* single Mo adatom on the Co(0001) surface alloy with 25 at.% Ir in the outermost layer: RPBE (remark: functionals disagree on its spin; the added element's arrangement is assumed) shortest distance to an Co atom at the transition state of the lowest-barrier hop 2.16 Å, height h at the TS of the most favorable hop, above the top atom of the clean surface 1.74 Å, Bader charge at the transition state for the most favourable hop 0.49 e, absolute value of the Hirshfeld-projected spin moment on the adatom, easiest-hop TS 1.26 μ_B